Heusler MnPd2Ge [Fm-3m] (+1.5% biaxial strain in the (001) plane) was studied in WC, where its D(E) averaged from about 0.2 eV below to about 0.2 eV above E_F equals 0.519 states/eV per atom, its mean Fermi velocity ⟨v_F⟩ equals 5.388 10⁵ m/s, its electron spin polarization in an energy window around E_F equals -11.81 % and its largest local magnetic moment (spin contribution) equals 3.781 μB.
palladium was studied in r²SCAN, where its D(E) averaged from about 0.2 eV below to about 0.2 eV above E_F equals 2.069 states/eV per atom and its mean Fermi velocity ⟨v_F⟩ equals 2.900 10⁵ m/s.
Within LDA, LiRuCd2 [Fm-3m] (remark: doubtful) is found to have a D(E) averaged from about 0.2 eV below to about 0.2 eV above E_F of 0.506 states/eV per atom.
Within PBE, ScCrB4 [Pmmm] is found to have a D(E) averaged from about 0.2 eV below to about 0.2 eV above E_F of 0.230 states/eV per atom, an electron spin polarization in an energy window around E_F of 26.76 % and a largest local magnetic moment (spin contribution) of 1.236 μB.
WMo [Cmmm] was studied in LDA, where its D(E) averaged from about 0.2 eV below to about 0.2 eV above E_F equals 0.536 states/eV per atom, its mean Fermi velocity ⟨v_F⟩ equals 8.130 10⁵ m/s and its relative energy vs. the Cmm2 polymorph equals -2.95 meV per atom.
InAuPdSn [P3m1] (on the lattice of InAuNiSn) was studied in PBEsol, where its D(E) averaged from about 0.2 eV below to about 0.2 eV above E_F equals 0.409 states/eV per atom, its mean Fermi velocity ⟨v_F⟩ equals 9.454 10⁵ m/s, its ħω_p (directional average) equals 7.684 eV, its basal-plane Drude plasma energy ħω_p equals 8.533 eV, its intraband plasma frequency ω_p (E ∥ c) equals 5.613 eV and its ⟨ρλ⟩ (orientational average) equals 9.241 10⁻¹⁶ Ω m².
Within PBEsol, Li2InAs [P63/mmc] (at 2 GPa) is found to have a D(E) averaged from about 0.2 eV below to about 0.2 eV above E_F of 0.402 states/eV per atom.
Sb3Se2S [P-3m1] was studied in SCAN (remark: doubtful), where its D(E) averaged from about 0.2 eV below to about 0.2 eV above E_F equals 0.436 states/eV per atom.